At the rev-vdW-DF2 level, Al(acac) adsorbed on Mo(321) (acac: acetylacetonate) (remark: this method missed its lab check) shows a formation energy referenced to solid Al and gas-phase CH4, H2O and H2 of 0.77 eV.
At the r²SCAN-D4/SMD//B3LYP-D4 level, the aqueous cleavage of the Si-N bond of Si(OH)3-N(SiH3)2 (a cluster model of silicon nitride) by water (helped by NH4⁺) (1 M etchant, 3 more waters treated explicitly, associative channel) (remark: this method missed its lab check; ωB97M-V's Si-N barriers are far below those from measured etch rates) shows a Gibbs free energy barrier at 25 °C (largest rise from the reactants or any preceding minimum) of 87.3 kJ mol⁻¹ and a common logarithm of the transition-state theory (TST) rate per bond per second in 1 molar etchant at 25 °C of -2.5.